Computed values

MACE-MPA-0 (machine-learned potential) predicts that a neutral barium-site vacancy (V<sub>Ba</sub>) (site 1 of 2) in orthorhombic PbTi<sub>2</sub>Ba<sub>3</sub>O<sub>9</sub> (Amm2, orthorhombic) (pure-element reservoirs, 30-atom supercell) has a formation energy of 8.44 eV.
mBEEF gives neutral cadmium on the lead site (Cd<sub>Pb</sub>) (site 2 of 4) in monoclinic SnCd<sub>2</sub>Pb<sub>4</sub>Te<sub>7</sub> (Cm, monoclinic) (pure-element reservoirs, 42-atom supercell) (remark: doubtful: it includes the strain energy of another functional's geometry) a formation energy of 0.25 eV.
PBEsol gives a neutral Os vacancy in Cs2OsCl6 (Fm-3m) (36-atom cell, from the pure elements) a formation energy of 4.75 eV.
r2SCAN predicts that a neutral W vacancy (next to 3 Mo, 4 Ta and 7 W) in Ta2W4Mo (R-3m) (28-atom cell, from the pure elements) has a formation energy of 4.06 eV.
r²SCAN+rVV10 gives a neutral iodine-site vacancy (V<sub>I</sub>) in orthorhombic CoTeI (Pmmn, orthorhombic) (pure-element reservoirs, 24-atom supercell) a formation energy of 2.22 eV.
HSE06 predicts that neutral silicon on the carbon site (Si<sub>C</sub>) in trigonal GeSiC (P-3m1, trigonal) (pure-element reservoirs, 24-atom supercell) (remark: doubtful: it includes the strain energy of another functional's geometry) has a formation energy of -0.62 eV.
HSE06 gives neutral boron in an interstitial position (B<sub>i</sub>) in hexagonal GaCuAg (P-6m2, hexagonal) (pure-element reservoirs, 36-atom supercell) (remark: doubtful: it includes the strain energy of another functional's geometry) a formation energy of 2.74 eV.
BEEF-vdW predicts that a neutral bismuth-site vacancy (V<sub>Bi</sub>) in tetragonal Bi<sub>2</sub>TmO<sub>4</sub>Cl (P4/mmm, tetragonal) (pure-element reservoirs, 32-atom supercell) (remark: doubtful: it includes the strain energy of another functional's geometry) has a formation energy of 5.81 eV.
MACE-MPA-0 (machine-learned potential) predicts that a neutral bismuth-site vacancy (V<sub>Bi</sub>) in trigonal CaMg<sub>2</sub>PBi (P3m1, trigonal) (pure-element reservoirs, 45-atom supercell) has a formation energy of 1.58 eV.
r2SCAN gives neutral hydrogen in an interstitial position (H<sub>i</sub>) in orthorhombic Pb<sub>8</sub>S<sub>5</sub>Se<sub>3</sub> (Pmm2, orthorhombic) (pure-element reservoirs, 32-atom supercell) a formation energy of 1.34 eV.
PET-MAD-S 1.6 (machine-learned potential) predicts that neutral tungsten on the selenium site (W<sub>Se</sub>) (site 3 of 4) in hexagonal MoWNb<sub>2</sub>Se<sub>8</sub> (P-6m2, hexagonal) (pure-element reservoirs, 36-atom supercell) (remark: doubtful: it includes the strain energy of another functional's geometry) has a formation energy of 5.18 eV.
mBEEF predicts that the neutral hydrogen self-interstitial (H<sub>i</sub>) in cubic Cs<sub>2</sub>SiH<sub>6</sub> (Fm-3m, cubic) (pure-element reservoirs, 36-atom supercell) (remark: doubtful: it includes the strain energy of another functional's geometry) has a formation energy of 1.34 eV.
r²SCAN+rVV10 gives a neutral Te vacancy (site 1 of 3) in Pb8Se3Te5 (P2/m) (32-atom cell, from the pure elements) (remark: doubtful) a formation energy of 2.51 eV.
r²SCAN+D3(BJ)-ATM predicts that a neutral hafnium-site vacancy (V<sub>Hf</sub>) (site 2 of 2) in monoclinic ZrHf<sub>4</sub>Se<sub>10</sub> (C2/m, monoclinic) (pure-element reservoirs, 45-atom supercell) (remark: doubtful: it includes the strain energy of another functional's geometry) has a formation energy of 7.52 eV.
N12 gives a neutral silicon-site vacancy (V<sub>Si</sub>) (site 3 of 9) in monoclinic SnGe<sub>2</sub>Si<sub>13</sub> (Cm, monoclinic) (pure-element reservoirs, 32-atom supercell) (remark: doubtful: it includes the strain energy of another functional's geometry) a formation energy of 3.57 eV.
r2SCAN predicts that neutral arsenic on the phosphorus site (As<sub>P</sub>) in orthorhombic Nb<sub>3</sub>As<sub>2</sub>P (Imm2, orthorhombic) (pure-element reservoirs, 36-atom supercell) has a formation energy of 0.63 eV.